{"compound": "In4Al3GaO12", "space_group": "R3", "method": "DFT (PBE)", "remark": "doubtful: the cell and its end members may not have kept one structure", "E_mix (ref. InAlO3 and InGaO3, both R3c) [meV atom⁻¹]": 3.926}